Within DFT (LDA), ZrTaCo3Ni (space group R3m) (remark: doubtful: the smearing may have much effect on the result) is found to have a largest spin moment on one atom of 0.000 μB.
monoclinic MnLaF5 (space group #15) was studied in PBEsol+DMFT (remark: not the ground state), where its largest lasting moment of a d shell in the paramagnet equals 4.913 μB and its largest instantaneous moment of a d shell equals 4.922 μB.
monoclinic CrCu2Na2Te4 (space group #12) was studied in DFT (r2SCAN), where its energy of formation equals -0.5 eV per atom.
Within r2SCAN-L, Y3AuZn2 (space group P4/mmm) is found to have a density of states within about 0.2 eV of the Fermi level of 0.764 states/eV per atom.
Within hybrid DFT (HSE06), tetragonal ordered W0.5Mo0.5Pt2 (space group #123) is found to have a calculated band gap of 0.0 eV.
A neutral S antisite on the Se site (SSe) (site 6 of 6) in monoclinic Mo3W2S4Se6 (space group #8) (30-atom supercell, referenced to the pure elements) was studied in rVV10, where its defect formation energy equals -0.6 eV.
A neutral Se-on-Te antisite (site 1 of 2) in Fr3TeSe (space group P3) (30-atom cell) was studied in hybrid DFT (HSE06), where its calculated widest gap near the Fermi level equals 1.823 eV and its calculated gap between filled and empty levels equals 1.823 eV.
Within DFT (r2SCAN), orthorhombic Pt3Mn2Ti (010) (space group #65) (11.8 Å thick film) (remark: not the ground state; doubtful) is found to have a work function of 4.5 eV.
Within r2SCAN+SOC, the (110) surface of Ti2Ru (space group Cmcm) (8.9 Å film) is found to have a work function of 3.5 eV.
The (101) surface of Zr2TiGe2 (space group P4/mbm) (11.6 Å film) was studied in r2SCAN+SOC, where its surface energy equals 2.2 J/m².
Pd4Au3In2 (space group C2/m) was studied in hybrid DFT (HSE06), where its density of states within about 0.4 eV of the Fermi level equals 0.263 states/eV per atom.
Within r2SCAN+SOC, tetragonal Nb2TaGe2 (100) (space group #127) (3.4 Å thick film) is found to have a work function of 4.3 eV.
fluorite-type TiH2 (111) (15.2 Å thick film) was studied in DFT-PBEsol (remark: doubtful: the average over energy may be far from the value at the Fermi level itself, and can even change the other way), where its density of states within about 0.2 eV of the Fermi level equals 0.672 states/eV per atom.
Within vdW-DF-cx, a neutral Zn vacancy (VZn) (8-fold site) in triclinic Ga3Zn8Sr3 (space group #2) (cell size N_atoms = 28) is found to have a density of states within about 0.4 eV of the Fermi level of 0.437 states/eV per atom.
tetragonal Zn3AuCa (100) (space group #107) (6.1 Å thick film) was studied in HSE03 (remark: doubtful), where its density of states within about 0.2 eV of the Fermi level equals 0.383 states/eV per atom.
Zn at the Ni position (ZnNi) (site 3 of 4) in monoclinic Ni8Y3Ca (space group #8) (1 out of 24) was studied in r2SCAN+rVV10 (remark: doubtful: it includes the strain energy of another functional's geometry), where its substitution energy equals -0.1 eV.
The (100) surface of RhAl8 (space group I4/mmm) (8.4 Å film) was studied in DFT (r2SCAN), where its mean distance to the nearest neighbour equals 2.674 Å, its distance between the film's outermost nuclei equals 6.841 Å and its shortest distance between two atoms equals 2.627 Å.
Sb at the Te position (SbTe) (site 3 of 3) in rhombohedral ordered PbSe0.25Te0.75 (space group #166) (16.7% Sb doping) was studied in DFT (r2SCAN), where its lattice constant a equals 4.512 Å, its lattice constant c equals 89.75 Å, its mean distance from the doped site to its 6 nearest neighbours equals 3.138 Å and its change in volume per atom equals -1.401 %.
Within vdW-DF-cx, cubic SnCuRhMg (110) (space group #216) (4.4 Å thick film) (remark: doubtful: it includes the strain energy of another functional's geometry) is found to have a surface energy of 1.3 J/m².
cubic SmLa3N4 (space group #221) was studied in MACE-MPA-0 (machine-learned potential), where its elastic Debye temperature equals 400.2 K.
A neutral Ni antisite on the Sb site (NiSb) (4-fold site) in tetragonal Ni4IrLa2Sb3 (space group #115) (cell size N_atoms = 30) was studied in HISS, where its density of states within about 0.4 eV of the Fermi level equals 0.530 states/eV per atom.
A thin (001)-oriented layer of Pt4YGe (film thickness ~14 Å, plane indexed on the ordered lattice, La replacing the outermost Y atoms) was studied in WC, where its calculated band gap equals 0.0 eV.
tetragonal Ga5Co4Mn (space group #123) was studied in DFT (r2SCAN) (remark: doubtful), where its shear modulus (Hill average) equals 56.05 GPa, its Young's modulus (Hill average) equals 149.3 GPa, its elastic constant C11 equals 183.4 GPa, its elastic constant C12 equals 108.3 GPa, its elastic constant C13 equals 145.2 GPa and its elastic constant C33 equals 182.2 GPa.
The (11-20) surface of SrCu2Se2 (space group P-3m1) (4.1 Å film) was studied in DFT (r2SCAN), where its surface energy equals 0.4 J/m².